Calculated properties

Task: estimate the r2SCAN+rVV10 result for Er-doped polar orthorhombic HfO2 (Pca2₁) with Er on 6.25% of cation sites and charge-compensating vacancies on 1.56% of O sites (in-plane lattice fixed to the polar phase's (111) plane at 0% biaxial strain, most stable orientation of this phase, one Hf30Er2O63 special quasirandom structure).
Answer: effective coordination number of Er 6.4, average bond distance of Er to its bonded neighbors 2.245 angstrom, effective coordination number of Hf 6.7, average bond distance of Hf to its bonded neighbors 2.129 angstrom, effective coordination number of O 3.4 and average bond distance of O to its bonded neighbors 2.133 angstrom